Computed values

- TiPt5Ga (space group P4/mmm): DFT (r2SCAN) average Bader charge of Ti 1.72 e, average Bader charge of Pt -0.51 e, average Bader charge of Ga 0.83 e
- C9H14F5PSe (space group P-1): r²SCAN+rVV10 average Bader charge of C 0.16 e, average Bader charge of H 0.03 e, average Bader charge of P 1.89 e, average Bader charge of Se -0.48 e, average Bader charge of F -0.66 e
- Sr2MnNi3As4 (space group P-4m2): DFT (r2SCAN) average Bader charge of Sr 1.38 e, average Bader charge of Mn 0.75 e, average Bader charge of Ni -0.11 e, average Bader charge of As -0.80 e
- Ag6AlF8 (space group P-3m1): DFT (r2SCAN) average Bader charge of Ag 0.63 e, average Bader charge of Al 2.64 e, average Bader charge of F -0.80 e
- Pb2Mn2O5 (space group Pnma): r²SCAN+U average Bader charge of Pb 1.34 e, average Bader charge of Mn 1.79 e, average Bader charge of O -1.25 e
- DyAg(C2O4)(SO4)·H2O (space group C2/m): r²SCAN+rVV10 average Bader charge of Ag 0.71 e, average Bader charge of Dy 2.34 e, average Bader charge of H 0.65 e, average Bader charge of C 1.76 e, average Bader charge of S 4.11 e, average Bader charge of O -1.33 e
- TlSbBr4 (space group C2/c): r²SCAN+rVV10 average Bader charge of Tl 0.71 e, average Bader charge of Sb 1.37 e, average Bader charge of Br -0.52 e
- Ba4YMo3O12 (space group Immm): r²SCAN+U average Bader charge of Ba 1.59 e, average Bader charge of Y 2.18 e, average Bader charge of Mo 2.43 e, average Bader charge of O -1.32 e